When CH2CHCHCH2(ads) on Ru(0001) is calculated with rev-vdW-DF2, the minimum adsorbate–surface C–Ru distance is 2.13 angstrom and the d_max(C-C) within the adsorbate is 1.46 angstrom.